First-principles data

compound; symmetry; functional; result
Rb3AuSn4; Pmmn; r²SCAN; "gap slope with pressure -82.3 meV/GPa; computed gap slope with log volume 1.21 eV; computed least direct gap slope with log volume 0.66 eV; hydrostatic bulk modulus 14.7 GPa"
S3 Se1 Y4; Pm3̄m; r²SCAN; formation energy -2.18 eV per atom
F2 Fe1; C2/m; r2SCAN+U; "mean Bader basin volume (Fe) 10.0 Å³; mean Bader basin volume (F) 14.1 Å³"
RbZn2(BO3)Cl2; R32; r²SCAN; electron effective mass 0.51 electron masses